{"formula": "SnCu2Mg2Ge", "sg": "P-4m2", "xc": "r2SCAN+rVV10", "formation energy [eV/atom]": -0.15}
{"formula": "BiAsO3", "sg": "P2_1/c", "xc": "an optimally tuned hybrid (PBE-based, with a spin-orbit correction)", "calculated excess of the least direct gap over the band gap, by the optimally tuned hybrid [eV]": 0.37}
{"formula": "ZnNi4Zr", "sg": "F-43m", "xc": "r²SCAN", "bulk modulus [GPa]": 188}
{"formula": "Sm3InS", "sg": "Pnma", "xc": "r2SCAN+rVV10", "density [g/cm³]": 7.13, "energy above competing phases [meV/atom]": 20, "states at Fermi level [per eV per atom]": 0.61}